Simulation summary

Rh(211) surface under thermal ALD of Rh with [RhCl(PF3)2]2 and CH3OH supplied in turn, doses: 10 Pa for 2 s then 100 Pa for 10 s, with 5 s purges by a mean-field microkinetic model on optB88-vdW//rev-vdW-DF2 (worse than guessing on published processes) (remark: this model missed its lab check; every site acts as a step edge in the model; unlimited, CVD-like growth from an endless supply of gas) -> net Rh growth per cycle (400 °C) 30 atoms/nm²